Computed values

Ni₇Al [I4/mmm, tetragonal], +1.5% biaxial strain in (100), no Poisson relaxation | HSE | density of states within about 0.2 eV of the Fermi level: 0.295 states/eV per atom | spin polarisation near the Fermi level: -13.86 % | largest spin moment on one atom: 0.994 μB
BaCaIrGa [R3m, rhombohedral] | r2SCAN+SOC | density of states within about 0.2 eV of the Fermi level: 0.689 states/eV per atom
AlB2-type BaGa₂ | LDA | density of states within about 0.2 eV of the Fermi level: 0.663 states/eV per atom | mean Fermi velocity: 3.076 10⁵ m/s
CuO [P4₂/mmc, tetragonal], +4.5% biaxial strain in (100), no Poisson relaxation | GGA-PBEsol | density of states within about 0.2 eV of the Fermi level: 0.580 states/eV per atom | mean Fermi velocity: 2.826 10⁵ m/s | energy relative to the unstrained cell: 52.16 meV/atom | mean in-plane stress, positive in tension: 15.60 GPa
Ti3Zn2Al [P4/mmm] | HSEsol | density of states within about 0.2 eV of the Fermi level: 0.681 states/eV per atom
Zr2TaC3 [P-3m1] | HSE | density of states within about 0.2 eV of the Fermi level: 0.194 states/eV per atom
Y₂NBi [P4/nmm, tetragonal], (110) plane strained biaxially by -2% | HSE | density of states within about 0.2 eV of the Fermi level: 0.049 states/eV per atom | energy relative to the unstrained cell: 11.70 meV/atom | mean in-plane stress, positive in tension: -4.228 GPa
gamma-FeSi₂, (001) plane strained biaxially by +3.6% | WC | density of states within about 0.2 eV of the Fermi level: 0.857 states/eV per atom | mean Fermi velocity: 4.075 10⁵ m/s | energy relative to the unstrained cell: 14.21 meV/atom | mean in-plane stress, positive in tension: 5.977 GPa